Nb2IrCo5 [Amm2] by r2SCAN+rVV10 → density of states within about 0.2 eV of the Fermi level 0.774 states/eV per atom
RuNb2TiN4 [Pmm2] by r2SCAN+SOC → density of states within about 0.2 eV of the Fermi level 0.339 states/eV per atom
Nb2Li4TlKS8 [Pm] by PBE0 → calculated smallest direct gap 4.195 eV
Nb (niobium) [Fddd] by GFN1-xTB (tight binding) (remark: doubtful: it relaxed to a cell whose proportions differ from the given one's by over 8%) → lowest optical phonon at the zone centre (negative if imaginary) 57.28 cm⁻¹
Au3PO4 [P-3m1] by PBEsol → density of states within about 0.4 eV of the Fermi level 0.518 states/eV per atom
YLiSSe [R3m] by PBEsol → volume 21 Å³ per atom
trigonal BaSi2 [P-3m1], +1.2% uniaxial strain along [0001] by r2SCAN → density of states within about 0.2 eV of the Fermi level 0.268 states/eV per atom, mean Fermi velocity 5.620 10⁵ m/s, energy relative to the unstrained cell 0.650 meV/atom, uniaxial stress, positive in tension 0.868 GPa
RhAsSe [P2_13], 20 GPa by r2SCAN → calculated band gap 1.3 eV
SnAl6ZnN8 [P-42m] by HSE06 → calculated band gap 3.2 eV
Ag2TiSTe2 [Cmc21] by LDA (remark: doubtful: a reported test of magnetic order or of stability may not show what is said of it) → formation energy -0.5 eV per atom
Ga2Tl2Se3Te [R3m], +2.4% isotropic strain within the (0001) plane by BEEF-vdW (remark: doubtful: the gap is so narrow that the bands may be crossed or inverted) → calculated band gap 0.1 eV
CuPdCo [Imm2] by HSE06 (remark: doubtful: it relaxed to a cell whose proportions differ from the given one's by over 8%) → magnetic moment 0.8 μB per atom
In2TlRbCl4 [P2/m], +1.2% isotropic strain within the (010) plane by PET-OMAD-S (machine-learned potential) → energy relative to the unstrained cell 0.763 meV/atom, mean in-plane stress, positive in tension 0.308 GPa
InAgPtSc [F-43m] by r2SCAN (remark: without LO-TO splitting) → highest zone-center phonon 210 cm⁻¹
BeCaSbH [P3m1] by PBEsol → elastic Debye temperature 410.7 K
RhPtAl2 [Cmmm] by PBEsol → lowest optical phonon at the zone centre (negative if imaginary) 50.60 cm⁻¹